Simulation summary

ωB97M-V//r²SCAN+rVV10 predicts that the reaction N-H* + HfCl4 → N-HfCl3* + HCl on NH2-terminated α-cristobalite SiO2(101) (4.9 NH2/nm²) (1.63 nm² cell) (remark: not checked against measurements; the slab has a lower form; the surface is metastable, as it has a lower form) has a ΔE_rxn (separated reactants → adsorbed products) of -0.71 eV, a ΔE_rxn (separated reactants → separated products) of -0.44 eV and a product desorption energy of 0.27 eV.